rVV10 run on TiSTe (P2/m), sheet, 2 layers finished: near-Fermi-level density of states (DOS, window half-width ≈ 0.2 eV) = 0.327 states/eV per atom
LDA run on MgNiSi (P4/nmm), (100) facet, film thickness 9.6 Å finished: near-Fermi-level density of states (DOS, window half-width ≈ 0.2 eV) = 0.578 states/eV per atom
r2SCAN+SOC run on InMgScZn (F-43m), (110) facet, film thickness 21.6 Å (remark: doubtful) finished: near-Fermi-level density of states (DOS, window half-width ≈ 0.2 eV) = 0.374 states/eV per atom
LDA run on Mo2TaTi2 (R-3m) finished: near-Fermi-level density of states (DOS, window half-width ≈ 0.2 eV) = 1.123 states/eV per atom